Calculated properties

crystal & space group & case & functional & remark & result & measured \\
\hline
ErP & Fm$\bar{3}$m & (110)-plane biaxial strain: +2.4% & DFT (PBEsol) & not the ground state & V/N 22.1 Å³/atom & - \\
ScAl3N4 & R3m & - & MACE-MPA-0 (machine-learned potential) & - & V/N 11.7 Å³/atom & - \\
VTi5C6 & C2/m & +0.75% biaxial strain in the (100) plane & DFT (PBEsol) & - & calculated band-gap energy 0.00 eV & - \\
MoLi$_2$NaO$_4$ & P$\bar{4}$2$_1$m & - & HSE06 hybrid DFT & - & largest atomic spin magnetic moment 0.821 Bohr magnetons & - \\
ordered Hg$_{0.5}$Zn$_{0.5}$Se & P6$_3$mc & - & r2SCAN meta-GGA & without LO-TO splitting & highest optical phonon frequency at Γ 230 cm⁻¹ & - \\
Ni$_5$Pd$_2$Fe$_2$ & C2/m & - & DFT (PBEsol) & - & V/N 11.6 Å³/atom & - \\
In4Ga2Se5S & P3m1 & +2.4% uniaxial strain along [1-100] & rev-vdW-DF2 & - & V/N 27.9 Å³/atom & - \\
Ag$_5$Pd$_4$ & C2/m & (001)-plane biaxial strain: -1.5% & DFT (PBEsol) & - & density of states within about 0.2 eV of the Fermi energy 0.345 states/eV per atom; energy relative to the unstrained structure 4.465 meV atom⁻¹; half-trace of the in-plane stress tensor (compression negative) -3.072 GPa & - \\
Al$_2$GaInBP$_5$ & Cm & - & HSE06 hybrid DFT & - & V/N 19.3 Å³/atom & - \\
Ti3O & R32 & - & DFT (PBEsol) & - & formation energy from the elements -1.51 eV atom⁻¹ & - \\
ordered Pd$_2$AgZn$_{0.5}$Cd$_{0.5}$ & P4/mmm & - & DFT-LDA & - & V/N 14.9 Å³/atom & - \\
Ru2NiAl3 & P4/mmm & +1.6% uniaxial strain along [001] & DFT (PBEsol) & - & V/N 12.8 Å³/atom & - \\
LaMn2Si2C & P4/mmm & spins alternating (100) planes & DFT (PBEsol) & - & calculated band-gap energy 0.00 eV & - \\
NbCoNiAl & P4/nmm & - & MS-B86bl & - & density of states within about 0.4 eV of the Fermi energy 0.515 states/eV per atom; spin polarization around the Fermi energy -20.41 % & - \\
Li$_3$La$_3$Sb$_4$ & I$\bar{4}$3d & - & PET-OMat-S (machine-learned potential) & - & aggregate compressional wave velocity V$_P$ 3.820 km/s; polycrystalline transverse sound velocity 2.259 km/s; elastic-constant Debye temperature T$_D$ 253.9 K & - \\
In$_3$Pt$_2$ & P$\bar{3}$m1 & uniaxial strain ε = -4.5% along [0001] & r2SCAN meta-GGA & - & lattice parameter a 4.646 angstrom; c-axis lattice parameter 5.334 angstrom; ρ 12.23 g cm⁻³; average nearest-neighbor distance 2.669 angstrom; shortest Pt–neighbor distance in the first coordination shell 2.634 angstrom; longest Pt bond length in the first coordination shell 3.160 angstrom & unstrained In3Pt2 (D5_13, P-3m1): a = 4.53, c = 5.51 Å \\
SnAu$_2$Ni$_5$ & I4/mmm & - & r2SCAN meta-GGA & - & density of states within about 0.2 eV of the Fermi energy 0.866 states/eV per atom & - \\
Zn2SSe & R3m & at 1.5 GPa & GLLB-SC & - & CBM effective mass 0.16 m_e & - \\
Sc2TiO & P63/mmc & - & r2SCAN meta-GGA & - & density of states within about 0.2 eV of the Fermi energy 0.802 states/eV per atom & - \\
NbAlSr$_2$O$_6$ & Fm$\bar{3}$m & - & HISS & - & CBM effective mass 0.86 m_e & - \\
R-Nb$_2$O$_5$ & C2/m & biaxially strained by +2% in the (010) plane, cell otherwise fixed & TASK & - & CBM effective mass 0.77 m_e & Nb2O5 (α): electron mass = 4 m_e (oxygen-deficient, n-type, Seebeck effect) \\
MnPt5 & Cmmm & - & DFT (PBEsol) & - & calculated band-gap energy 0.00 eV & - \\
TiAl$_2$MnO$_6$ & R3 & - & PBEsol+SOC & not the ground state & largest atomic spin magnetic moment 4.354 Bohr magnetons; maximum absolute site-resolved orbital moment m$_{orb}$ 0.001 Bohr magnetons & - \\
ordered Cs$_{0.5}$Li$_{0.5}$In$_2$Bi & P3m1 & - & DFT (PBEsol) & - & formation energy from the elements -0.13 eV atom⁻¹ & - \\
Ti2Si2WC5 & P3m1 & - & r2SCAN meta-GGA & - & R at 589 nm 34.89 %; n(589 nm) 3.416; extinction coefficient at 589 nm 1.219; n(193 nm) 2.053; extinction coefficient at 193 nm 1.600 & - \\
Ni6Cu5Al & Immm & - & EAM (force field) & - & G$_H$ 60.77 GPa; Young's modulus E in the Hill approximation 156.8 GPa; VRH Poisson's ratio 0.290; aggregate compressional wave velocity V$_P$ 4.971 km/s; polycrystalline transverse sound velocity 2.703 km/s; elastic-constant Debye temperature T$_D$ 396.7 K & - \\
Al$_2$Co$_5$Ti$_3$ & P4/mmm & (001)-plane biaxial strain: +1.2% & PET-OMat-S (machine-learned potential) & - & V/N 12.8 Å³/atom & - \\
Sn$_4$Cu$_3$Ag$_9$ & Pm & - & SevenNet-0 (machine-learned potential) & - & formation energy from the elements 0.01 eV atom⁻¹ & - \\
Hf2Mo & C2/m & - & DFT-LDA & - & density of states within about 0.2 eV of the Fermi energy 0.907 states/eV per atom & - \\
RuPtAg2Al4 & P4mm & - & DFT (PBEsol) & - & lowest optical phonon frequency at Γ (imaginary shown as negative) 60.07 cm⁻¹ & - \\
Cu$_4$RuTa & F$\bar{4}$3m & - & PBEsol+DMFT & - & largest screened d-shell local moment in the paramagnetic phase 0.110 Bohr magnetons; max. d-shell μ$_{inst}$ 1.497 Bohr magnetons; quasi-particle mass in units of the bare band mass 1.044 & - \\
Zn2CdSe3 & Cmc21 & - & RS-DDH & - & calculated lowest direct bandgap 2.129 eV & - \\